First-principles data

Within HSEsol, a freestanding sheet of GaSe (uniaxial strain εxx = +0.8%, x ∥ shortest lattice vector) is found to have a calculated electronic band gap of 2.9 eV.